{"compound": "an O vacancy with added F near the interface of amorphous La2O3 on amorphous SiO2", "system": "1.8 Å into the amorphous La2O3 from interface 1", "method": "r2SCAN meta-GGA", "remark": "one site in one model; the defect moves or rebonds away from this site; a lower structure may be missing; includes a wider rearrangement of the stack; an unsure charge correction; not checked against measurements", "binding energy versus interstitial F 5.2 Å into amorphous La2O3, positive if bound, p-type limit with EF at the a-La2O3 VBM [eV]": 1.48}